{"compound": "Sn2In3Pt3", "space_group": "Pmm2", "system": "(100) in-plane biaxial strain of +0.5%", "method": "DFT (PBE)", "remark": "doubtful: the k-mesh, or the interpolation on it, may be too coarse", "strain energy Es [meV per atom]": 0.131, "mean in-plane stress σ∥ (positive = tensile) [GPa]": 0.509}
{"compound": "Co2Fe5", "space_group": "Fmmm", "system": "(001) plane strained biaxially by +2.4%, remaining dimensions unchanged", "method": "EAM (force field)", "strain energy Es [meV per atom]": 16.50, "mean in-plane stress σ∥ (positive = tensile) [GPa]": 9.013}
{"compound": "MoS2 (molybdenum(IV) sulfide)", "system": "free-standing 2D crystal, +0.8% in-plane uniaxial strain perpendicular to the shortest lattice vector", "method": "REBO (force field)", "strain energy Es [meV per atom]": 0.811, "in-plane uniaxial stress (+ tensile, − compressive) [N/m]": 1.122}
{"compound": "ordered Ga0.25Al0.75Sb", "space_group": "R3m", "system": "(0001) in-plane biaxial strain of -0.75%", "method": "PET-OMat-S (machine-learned potential)", "strain energy Es [meV per atom]": 1.165, "mean in-plane stress σ∥ (positive = tensile) [GPa]": -0.836}
{"compound": "Mg2CdZnO4", "space_group": "P4/mmm", "system": "-1.5% biaxial strain in the (001) plane", "method": "SevenNet-l3i5 (machine-learned potential)", "strain energy Es [meV per atom]": 4.017, "mean in-plane stress σ∥ (positive = tensile) [GPa]": -4.028}
{"compound": "defect pyrochlore silver tantalate", "system": "(110) in-plane biaxial strain of +1.2%", "method": "MACE-MPA-0 (machine-learned potential)", "strain energy Es [meV per atom]": 3.066, "mean in-plane stress σ∥ (positive = tensile) [GPa]": 2.777}
{"compound": "SnTiS4", "space_group": "Imma", "system": "(100) in-plane biaxial strain of -0.75%", "method": "DFT (PBE)", "strain energy Es [meV per atom]": 0.828, "mean in-plane stress σ∥ (positive = tensile) [GPa]": -0.655}
{"compound": "LiBGeO4", "space_group": "I-4", "system": "(001) plane strained biaxially by +2.4%, remaining dimensions unchanged", "method": "DFT (PBEsol)", "strain energy Es [meV per atom]": 6.898, "mean in-plane stress σ∥ (positive = tensile) [GPa]": 4.366}